Computed values

[TASK on r2SCAN geometries] cubic SiC (3C, F-43m) doped with 7.6×10²⁰ cm⁻³ Tl (1.56% of the C sites), periodic array of neutral dopants, at the undoped r2SCAN lattice, no spin-orbit coupling (remark: not checked against measurements): change in energy on doping of the lowest component of the split majority-spin conduction band edge = -0.267 eV, spectral weight of the lowest CBM-derived majority-spin level = 31 %, dopant-induced energy shift of the second-lowest level arising from conduction-band-edge splitting in the majority-spin channel = 0.102 eV, second-lowest split CB-edge level spectral weight, majority spin = 65 %